DFT results

- HCOOH* → COOH* + H* on Mo(110) precovered with 7.1 CO/nm², surface cell area 1.12 nm²: harmonic transition-state theory on RPBE//rev-vdW-DF2 (remark: the barrier may be too high, as the path starts above the reactants' lowest state) 200 °C forward rate constant, log10(k/s⁻¹) 13.0, 300 °C forward rate constant, log10(k/s⁻¹) 13.1, 400 °C forward rate constant, log10(k/s⁻¹) 13.1, log10 kb (s⁻¹ per site, unit coverages) at 300 °C 5.8
- the reaction CH3CH2I* → C2H5* + I* on Rh(111) precovered with 3.0 CH2CHCH2 per nm², 1.01 nm² cell: harmonic transition-state theory on r2SCAN+rVV10//rev-vdW-DF2 (remark: the same calculation in rev-vdW-DF2 missed its lab check on clean surfaces' barriers; the slab's lower magnetic state isn't used) 200 °C forward rate constant, log10(k/s⁻¹) 8.0, 300 °C forward rate constant, log10(k/s⁻¹) 8.7, 400 °C forward rate constant, log10(k/s⁻¹) 9.2, log10 kb (s⁻¹ per site, unit coverages) at 300 °C -4.8